strontium chromium fluoride SrCrF₄ [I4/mcm, #140] by r2SCAN+U -> theoretical density 4.07 g/cc, energy above the lowest-energy combination of other phases -6 meV atom⁻¹; vs measured: SrCrF4 (I-4c2): density 4.11 g/cm³ (direct density measurement)
Pd5Te3 [C2] by r2SCAN+rVV10 -> theoretical density 9.24 g/cc, energy above the lowest-energy combination of other phases 29 meV atom⁻¹, atomization energy per atom 4.06 eV/atom, D(EF) 0.33 per eV per atom
platinum oxide Pt₃O₄ [Cmmm, #65] by r²SCAN -> theoretical density 11.74 g/cc, atomization energy per atom 4.59 eV/atom, D(EF) 0.438 per eV per atom; vs measured: Pt3O4 (cubic): density 12.3 g/cm³
sodium silver nickel fluoride Na₂AgNiF₆ [P2₁/c, #14] by r²SCAN -> theoretical density 4.31 g/cc, atomization energy per atom 3.76 eV/atom, D(EF) 0.453 per eV per atom
Ta4NiH5 [I-4m2] by r²SCAN -> theoretical density 13.70 g/cc, energy above the lowest-energy combination of other phases 91 meV atom⁻¹, atomization energy per atom 4.94 eV/atom, D(EF) 0.43 per eV per atom
barium manganese fluoride BaMn₄F₁₂ [P4/mmm, #123] by r²SCAN -> theoretical density 3.75 g/cc, energy above the lowest-energy combination of other phases 15 meV atom⁻¹, atomization energy per atom 4.61 eV/atom, D(EF) 0.15 per eV per atom
dysprosium zirconium nitride DyZr₃N₂ [C2/m, #12] by r²SCAN -> theoretical density 7.41 g/cc, energy above the lowest-energy combination of other phases 62 meV atom⁻¹, D(EF) 0.50 per eV per atom
Al₂TeSe [P6₃mc, #186] by r2SCAN+rVV10 -> theoretical density 3.85 g/cc, energy above the lowest-energy combination of other phases 49 meV atom⁻¹, atomization energy per atom 3.77 eV/atom